Simulation summary

r2SCAN meta-GGA gives an O atom (bonded to 3 In at 2.03 to 2.28 Å) in a-InGaZnO4 cooled at a rate of 270 × 10¹² K/s (pristine, quenched model 8) (remark: such values missed their lab check; a learned potential made the glass) a ¹⁷O QCC (C_Q) of -3.44 MHz and a quadrupole asymmetry parameter η of 0.75.